Calculated properties

r²SCAN+rVV10 predicts that C15H12N2O (space group P21) has an average C Bader charge of 0.19 e, an average H Bader charge of 0.08 e, an average O Bader charge of -1.20 e and an average N Bader charge of -1.30 e. r²SCAN predicts that cubic NbMn4Rh intermetallic (space group F-43m, no. 216) has an imaginary part of the dielectric constant due to interband transitions at 0.5 eV of 57, an imaginary part of the dielectric constant due to interband transitions at 0.75 eV of 61, an imaginary part of the dielectric constant due to interband transitions at 1 eV of 56, an imaginary part of the dielectric constant due to interband transitions at 1.25 eV of 45, an imaginary part of the dielectric constant due to interband transitions at 1.5 eV of 42 and an imaginary part of the dielectric constant due to interband transitions at 2 eV of 32. r²SCAN gives orthorhombic Y2Co2Al intermetallic (space group Cmmm, no. 65) a calculated bandgap of 0.0 eV. r²SCAN predicts that CaPt2O6 (space group P-31m) has an absorption cross section per unit volume of a small sphere in water from 400 to 700 nm of 5.5 μm²/μm³ and an absorption cross section per unit volume of a small sphere in water from 700 to 1350 nm of 9.4 μm²/μm³.